When beta-quartz SiO2 ((0001)-plane biaxial strain: -0.8%) is calculated with PET-MAD-S 1.6 (machine-learned potential), the strain energy is 0.777 meV/atom and the mean in-plane stress σ_∥ (positive = tensile) is -1.137 GPa.

We ran DFT-PBEsol on a 2D sheet of WTe2 (in-plane ε_xx = ε_yy = +3%) and found that its strain energy is 20.38 meV/atom and its mean normal membrane stress (tension positive) is 3.024 N/m.

We ran r2SCAN+D3(BJ) on Ca3PSb (Pmm2) ((010)-plane biaxial strain: -2.25%) and found that its strain energy is 6.506 meV/atom and its mean in-plane stress σ_∥ (positive = tensile) is -1.279 GPa.

When Mg2SnGeO6 (R3) (uniaxial strain ε = +1% along [11-20]) is calculated with SevenNet-0 (machine-learned potential), the strain energy is 0.720 meV/atom and the σ_uniaxial (tensile > 0) is 2.145 GPa.

When La2YLuO6 (P3m1) (uniaxial strain ε = +1% along [0001]) is calculated with DFT-PBE, the strain energy is 0.394 meV/atom and the σ_uniaxial (tensile > 0) is 1.039 GPa.

We ran DFT-PBEsol on anti-CdCl2-type Cs2O (R-3m) ((0001) in-plane biaxial strain of -3.6%, no out-of-plane cell relaxation) (remark: doubtful) and found that its strain energy is 10.05 meV/atom.

When calcite-type GaBO3 ((0001) in-plane biaxial strain of +3%, no out-of-plane cell relaxation) is calculated with PET-OMat-S (machine-learned potential), the strain energy is 25.87 meV/atom and the mean in-plane stress σ_∥ (positive = tensile) is 14.10 GPa.

When MnO (R-3m) ((0001)-plane biaxial strain: -1.5%) is calculated with DFT-PBEsol (remark: doubtful), the strain energy is 4.209 meV/atom.

We ran DFT (r2SCAN) on PbCdSeTe (R3m) (uniaxial strain ε = +0.8% along [0001]) and found that its strain energy is 0.276 meV/atom and its σ_uniaxial (tensile > 0) is 0.391 GPa.

When Ga2CO (P3m1) (uniaxial strain ε = -1% along [11-20]) is calculated with PET-OMat-S (machine-learned potential), the strain energy is 0.789 meV/atom and the σ_uniaxial (tensile > 0) is -2.097 GPa.

When ZrS3 (P21/m) ((001)-plane biaxial strain: +1%) is calculated with MACE-MPA-0+D3(BJ) (machine-learned potential), the strain energy is 1.719 meV/atom and the mean in-plane stress σ_∥ (positive = tensile) is 1.304 GPa.

When anti-Ruddlesden-Popper Ca4Sb2O (I4/mmm) (-3% biaxial strain in the (001) plane, other dimensions held) is calculated with DFT-PBEsol, the strain energy is 21.72 meV/atom and the mean in-plane stress σ_∥ (positive = tensile) is -4.912 GPa.

When Sn3Ge4Si5 (P3m1) (-0.5% biaxial strain in the (0001) plane) is calculated with GFN1-xTB (tight binding), the strain energy is 0.479 meV/atom and the mean in-plane stress σ_∥ (positive = tensile) is -0.600 GPa.

When beta-Sn3N4 (P63/m) ((0001)-plane biaxial strain: +3%) is calculated with PBEsol+D3, the strain energy is 19.05 meV/atom and the mean in-plane stress σ_∥ (positive = tensile) is 5.869 GPa.

We ran PET-MAD-S 1.6+D3(BJ) (machine-learned potential) on rocksalt GaN (uniaxial strain ε = -0.8% along [111]) and found that its strain energy is 1.032 meV/atom and its σ_uniaxial (tensile > 0) is -4.316 GPa.

We ran MACE-MPA-0 (machine-learned potential) on SrCaVO4 (I4mm) ([001]–[110] shear strain: +4.5%) and found that its strain energy is 5.048 meV/atom and its τ_shear is 2.774 GPa.

When Ni5CuAl6 (Cmmm) (+1.2% shear strain between [001] and [100]) is calculated with MACE-MPA-0 (machine-learned potential), the strain energy is 0.608 meV/atom and the τ_shear is 1.338 GPa.

When a sheet of Bi2S3 (+2.4% biaxial strain in its plane) is calculated with rSCAN, the strain energy is 9.273 meV/atom and the mean normal membrane stress (tension positive) is 2.197 N/m.

When Ga4AsP3 (P-43m) (+2.4% uniaxial strain along [110]) is calculated with GFN1-xTB (tight binding), the strain energy is 3.721 meV/atom and the σ_uniaxial (tensile > 0) is 2.154 GPa.

When ScInN2 (P3m1) ((0001)-plane biaxial strain: -1%) is calculated with PET-OMAD-S (machine-learned potential), the strain energy is 2.177 meV/atom and the mean in-plane stress σ_∥ (positive = tensile) is -2.353 GPa.

When Mo2Ru3 (R-3m) ((10-10) in-plane biaxial strain of +2%, no out-of-plane cell relaxation) is calculated with DFT-PBE (remark: doubtful), the strain energy is 21.52 meV/atom.

When ZrTiO4 (Cmmm) (uniaxial strain ε = -1.5% along [001]) is calculated with DFT (LDA), the strain energy is 3.019 meV/atom and the σ_uniaxial (tensile > 0) is -5.698 GPa.

When a sheet of WSSe (+1% biaxial strain in its plane) is calculated with DFT-PBEsol, the strain energy is 2.880 meV/atom and the mean normal membrane stress (tension positive) is 1.601 N/m.

We ran DFT (LDA) on AlB5N6 (Cm) (-3.6% biaxial strain in the (100) plane) and found that its strain energy is 46.89 meV/atom and its mean in-plane stress σ_∥ (positive = tensile) is -33.68 GPa.